Calculated properties

RuSr2SbO6 (P2_1/c); r²SCAN; mean Bader charge (Sr) 1.63 e; mean Bader charge (Ru) 1.57 e; mean Bader charge (Sb) 3.00 e; mean Bader charge (O) -1.30 e
ZnPd3 (I4/mmm); r²SCAN; mean Bader charge (Pd) -0.19 e; mean Bader charge (Zn) 0.57 e
Ag2ZnC2O6 (R-3); r²SCAN; mean Bader charge (Ag) 0.71 e; mean Bader charge (Zn) 1.48 e; mean Bader charge (C) 2.36 e; mean Bader charge (O) -1.27 e
stannous telluride (SnTe) (P6_3/mmc); r2SCAN+rVV10; mean Bader charge (Sn) 0.68 e; mean Bader charge (Te) -0.68 e
C12H21ClO3Sn2 (P-1); r2SCAN+rVV10; mean Bader charge (Sn) 2.00 e; mean Bader charge (H) 0.04 e; mean Bader charge (C) -0.01 e; mean Bader charge (O) -1.30 e; mean Bader charge (Cl) -0.71 e
InCuRuSc (Pmmm); r²SCAN; mean Bader charge (Sc) 1.53 e; mean Bader charge (Ru) -1.11 e; mean Bader charge (Cu) -0.57 e; mean Bader charge (In) 0.15 e
CmMnSbO (P4/nmm); r²SCAN; mean Bader charge (Cm) 1.96 e; mean Bader charge (Mn) 0.61 e; mean Bader charge (Sb) -1.23 e; mean Bader charge (O) -1.35 e
V2P (P-62m); r²SCAN; mean Bader charge (V) 0.86 e; mean Bader charge (P) -1.72 e
C26H20B2Cl2N4O4 (P-1); r2SCAN+rVV10; mean Bader charge (C) 0.12 e; mean Bader charge (H) 0.19 e; mean Bader charge (B) 2.31 e; mean Bader charge (O) -1.45 e; mean Bader charge (N) -1.28 e; mean Bader charge (Cl) -0.28 e
K2SrP4O12 (I-4); r²SCAN; mean Bader charge (K) 0.90 e; mean Bader charge (Sr) 1.71 e; mean Bader charge (P) 3.85 e; mean Bader charge (O) -1.58 e
IrSr3KO6 (R-3c); r²SCAN; mean Bader charge (K) 0.77 e; mean Bader charge (Sr) 1.60 e; mean Bader charge (Ir) 1.89 e; mean Bader charge (O) -1.24 e
AlRu3Hf2 (P4/mmm); r²SCAN; mean Bader charge (Hf) 1.58 e; mean Bader charge (Ru) -1.63 e; mean Bader charge (Al) 1.75 e
Al3Au5Y2 (Cmc2_1); r²SCAN; mean Bader charge (Y) 1.76 e; mean Bader charge (Au) -1.67 e; mean Bader charge (Al) 1.60 e
SnSrSe2 (Pmc2_1); r2SCAN+rVV10; mean Bader charge (Sr) 1.51 e; mean Bader charge (Sn) 0.77 e; mean Bader charge (Se) -1.14 e
Li2Ag4P6O18·2H2O (P-1); r²SCAN; mean Bader charge (Li) 0.91 e; mean Bader charge (Ag) 0.74 e; mean Bader charge (H) 0.64 e; mean Bader charge (P) 3.87 e; mean Bader charge (O) -1.53 e
Mo3TaTi2 (Cmmm); r²SCAN; mean Bader charge (Ti) 1.12 e; mean Bader charge (Ta) 0.40 e; mean Bader charge (Mo) -0.88 e
VMgY2O6 (C2/m); r2SCAN+U; mean Bader charge (Y) 2.23 e; mean Bader charge (Mg) 1.75 e; mean Bader charge (V) 2.21 e; mean Bader charge (O) -1.40 e
C12H12FeN10O2 (P2_1/c); r2SCAN+rVV10; mean Bader charge (Fe) 1.33 e; mean Bader charge (C) 0.34 e; mean Bader charge (O) -1.23 e; mean Bader charge (N) -0.62 e; mean Bader charge (H) 0.28 e
Pd5Pt6Al (Immm); r²SCAN; mean Bader charge (Pd) 0.04 e; mean Bader charge (Pt) -0.39 e; mean Bader charge (Al) 2.16 e
Rh4Ni5Fe (C2/m); r²SCAN; mean Bader charge (Fe) 0.67 e; mean Bader charge (Ni) 0.11 e; mean Bader charge (Rh) -0.31 e
Ag3Zn4Ga (P4/mmm); r²SCAN; mean Bader charge (Ag) -0.22 e; mean Bader charge (Zn) 0.20 e; mean Bader charge (Ga) -0.11 e
Fe3MnCa4O10 (P2_1/c); r2SCAN+U; mean Bader charge (Ca) 1.59 e; mean Bader charge (Mn) 1.81 e; mean Bader charge (Fe) 1.79 e; mean Bader charge (O) -1.36 e
Al2Sc (Cmmm); r²SCAN; mean Bader charge (Sc) 1.28 e; mean Bader charge (Al) -0.64 e
Fe5Y (F-43m); r²SCAN; mean Bader charge (Y) 1.50 e; mean Bader charge (Fe) -0.30 e